Computed values

crystal & space group & case & theory & unit cell dimension a [angstrom] & length of lattice vector c [angstrom] & doped-site bond distance d$_{avg}$, averaged over the 12 nearest neighbours [angstrom] & change in average atomic volume [%] \\
\hline
tetragonal MgPtPd$_{2}$ intermetallic & P4/mmm & zinc atom occupying a palladium lattice site, 1 of 16 replaced & r2SCAN & 3.929 & 3.920 & 2.755 & -0.342 \\